Simulation summary

## HgZn₄STe₄ (space group Cm, monoclinic)
PET-OMAD-S (machine-learned potential) results
volume: 27.4 Å³ per atom

## chalcopyrite ZnSiAs2 (space group I-42d), Ni substituting for Zn, 1 in 8
DFT-PBEsol results
remark: doubtful: the moment doesn't fit the electron count, so bands are partly filled on this k-mesh
net magnetic moment of the simulation cell (spin only): 1.179 Bohr magnetons
largest local magnetic moment (spin contribution): 0.498 Bohr magnetons

## In₃NAsSb (space group Cm, monoclinic), neutral indium-site vacancy (VIn) (site 1 of 3), 36-atom cell, from the pure elements
PET-MAD-S 1.6 (machine-learned potential) results
E_f: 1.62 eV

## BeZn3S4 (space group P-43m), Cd substituting for Zn, 1 in 12
PET-OMat-S (machine-learned potential) results
substitution energy E_sub: 0.57 eV

## MoNi₇ (space group Fm-3m, cubic), lead-on-molybdenum substitution (PbMo), 1 in 4
DFT-PBEsol results
remark: doubtful: two programs disagree under PBEsol
net magnetic moment of the simulation cell (spin only): 6.606 Bohr magnetons

## Pt₂AgZn₂ (space group P4/mbm, tetragonal), (100) slab, 11.0 Å film
SCAN+rVV10 results
remark: doubtful: the k-mesh, or the interpolation on it, may be too coarse
workfunction: 4.85 eV

## β-MoGe2 (space group I4/mmm), Cd substituting for Mo, 1 in 9
HSE12 results
electronic density of states near the Fermi level (within about 0.4 eV): 0.193 states/eV per atom

## CaPd₄Ge₂ (space group P4₂/mnm, tetragonal), lithium-on-palladium substitution (LiPd), 1 in 16
DFT-r2SCAN results
lattice parameter a: 7.901 angstrom
lattice constant c: 3.853 angstrom
mean dopant–neighbour distance over the 9 closest atoms: 2.712 angstrom
per-atom volume change ΔV/V_0: -0.014 %

## Pb₂O₃ (dilead trioxide) (space group Pnma, orthorhombic), (001) slab, 5.9 Å film
WC results
remark: doubtful: it includes the strain energy of another functional's geometry
E_surf: 0.54 J m⁻²

## β-niobium hemicarbide, (11-20) slab, 10.8 Å film
DFT-HSE06 results
remark: doubtful: it includes the strain energy of another functional's geometry
E_surf: 3.51 J m⁻²

## MgScNO (space group P4/mmm, tetragonal), neutral oxygen-site vacancy (VO), 32-atom cell, from the pure elements
DFT-PBEsol results
E_f: 6.54 eV

## Rh₅AuIn₄ (space group P4/mmm, tetragonal), silver-on-rhodium substitution (AgRh) (next to 8 In and 6 Rh), 1 in 20
DFT-r2SCAN results
lattice parameter a: 3.227 angstrom
lattice constant c: 15.80 angstrom
mean dopant–neighbour distance over the 14 closest atoms: 2.995 angstrom
per-atom volume change ΔV/V_0: 0.871 %